DFT results

Task: estimate the B3LYP-D4/C-PCM result for the aqueous cleavage of the Ge-H bond of GeH(GeH3)2-H (a cluster model of germanium) by water (6 further explicit waters, in pure water, direct path with no adduct) (remark: this method missed its lab check; ωB97M-V's barriers for Ge and SiGe are far above those from measured etch rates).
Answer: increase in Gibbs energy at 25 °C across the pair of points setting the barrier in ωB97M-V 184.0 kJ mol⁻¹

Q: What does B3LYP-D4/C-PCM give for the aqueous cleavage of the Si-N bond of Si(OH)3-NHSiH3 (a cluster model of silicon nitride) by H2O2 (keeping its O-O bond) (extra explicit waters: 3, etchant: 1 M, mechanism: associative) (remark: this method missed its lab check; ωB97M-V's Si-N barriers are far below those from measured etch rates)?
A: The increase in Gibbs energy at 25 °C across the pair of points setting the barrier in ωB97M-V is 91.0 kJ mol⁻¹.